Simulation summary

Al5 Co2 Ni2 Rh1 (P4/mmm, No. 123) / DFT-r2SCAN / E_f: -0.7 eV per atom